## ordered Hf₀.₇₅Zr₀.₂₅N (Cm, no. 8), neutral interstitial carbon atom (Cᵢ), 40 atoms per supercell, pure elements as reference
DFT (PBEsol) results
remark: doubtful: it includes the strain energy of another functional's geometry
formation energy: 3.81 eV

## ordered Hf₀.₅Ti₀.₅Si₂ (Amm2, no. 38), neutral titanium antisite on the silicon site (Ti_Si) (site 1 of 4), 30 atoms per supercell, pure elements as reference
SevenNet-l3i5 (machine-learned potential) results
formation energy: -0.14 eV

## R8 Ge, neutral native germanium interstitial (Geᵢ), 32 atoms per supercell, pure elements as reference
DFT (PBE) results
remark: doubtful: it includes the strain energy of another functional's geometry
formation energy: 2.92 eV

## CaCdSn (P31m, no. 157), neutral tin vacancy defect (Vac_Sn) (next to 3 Ca and 6 Cd), 27 atoms per supercell, pure elements as reference
DFT-LDA results
formation energy: 1.55 eV

## La₅Sb₃ (P6₃/mcm, no. 193), neutral lanthanum vacancy defect (Vac_La) (5-fold site), 32-atom supercell, La-rich conditions
DFT (PBEsol) results
formation energy: 2.46 eV

## InF3 (R-3c), neutral O interstitial, 32-atom cell, In-rich
DFT-LDA results
remark: doubtful: it includes the strain energy of another functional's geometry
formation energy: 1.88 eV

## Ti5Ga4 (P63/mcm), neutral Ga vacancy (8-fold site), 36-atom cell, Ga-rich
DFT (PBEsol) results
formation energy: 1.22 eV

## ordered In₀.₄Ga₀.₆N (Cm, no. 8), neutral nitrogen vacancy defect (Vac_N) (site 3 of 5), 30 atoms per supercell, pure elements as reference
PET-OMat-S (machine-learned potential) results
formation energy: 0.57 eV